Q: What does DFT-HSE06 give for SrMnPF [P4/nmm]?
A: The Δn at 193 nm (HSE06 bands) is 0.829 and the real part of the complex refractive index at 193 nm from HSE06 bands is 1.83.

Task: estimate the DFT-HSE06 result for CuCrF6 [R-3].
Answer: Δn at 193 nm (HSE06 bands) 0.069 and real part of the complex refractive index at 193 nm from HSE06 bands 1.52

Task: estimate the DFT-HSE06 result for Tl2CoF5 [P4/mmm].
Answer: Δn at 193 nm (HSE06 bands) 0.145 and real part of the complex refractive index at 193 nm from HSE06 bands 2.22

Task: estimate the DFT-HSE06 result for Gd4O4Se3 [Amm2].
Answer: Δn at 193 nm (HSE06 bands) 1.420 and real part of the complex refractive index at 193 nm from HSE06 bands 2.49

Q: What does DFT-HSE06 give for SrGa4O7 [C2/c]?
A: The Δn at 193 nm (HSE06 bands) is 0.018 and the real part of the complex refractive index at 193 nm from HSE06 bands is 1.91.

Q: What does DFT-HSE06 give for InCr(BO3)2 [R-3]?
A: The Δn at 193 nm (HSE06 bands) is 0.101 and the real part of the complex refractive index at 193 nm from HSE06 bands is 2.35.

Task: estimate the DFT-HSE06 result for AgSnF6 [P-1].
Answer: Δn at 193 nm (HSE06 bands) 0.276 and real part of the complex refractive index at 193 nm from HSE06 bands 1.41

Task: estimate the DFT-HSE06 result for PbGa2O4 [Ama2].
Answer: Δn at 193 nm (HSE06 bands) 0.339 and real part of the complex refractive index at 193 nm from HSE06 bands 2.30

Task: estimate the DFT-HSE06 result for La2MgTiO6 [P21/c].
Answer: Δn at 193 nm (HSE06 bands) 0.081 and real part of the complex refractive index at 193 nm from HSE06 bands 2.39

Q: What does DFT-HSE06 give for MnZrO3 [R3c]?
A: The Δn at 193 nm (HSE06 bands) is 0.011 and the real part of the complex refractive index at 193 nm from HSE06 bands is 2.43.

Task: estimate the DFT-HSE06 result for LiCuO [I4/mmm].
Answer: Δn at 193 nm (HSE06 bands) 0.331 and real part of the complex refractive index at 193 nm from HSE06 bands 1.46

Task: estimate the DFT-HSE06 result for CaMn2F10 [C2].
Answer: Δn at 193 nm (HSE06 bands) 0.968 and real part of the complex refractive index at 193 nm from HSE06 bands 2.04

Q: What does DFT-HSE06 give for LiSrSb [Pnma]?
A: The Δn at 193 nm (HSE06 bands) is 0.256 and the real part of the complex refractive index at 193 nm from HSE06 bands is 1.22.

Task: estimate the DFT-HSE06 result for LaCu3S3 [R-3].
Answer: Δn at 193 nm (HSE06 bands) 0.054 and real part of the complex refractive index at 193 nm from HSE06 bands 2.13

Task: estimate the DFT-HSE06 result for MgCdO2 [R-3m].
Answer: Δn at 193 nm (HSE06 bands) 0.106 and real part of the complex refractive index at 193 nm from HSE06 bands 2.10

Q: What does DFT-HSE06 give for NaCa3RuO6 [R-3c]?
A: The Δn at 193 nm (HSE06 bands) is 0.092 and the real part of the complex refractive index at 193 nm from HSE06 bands is 2.34.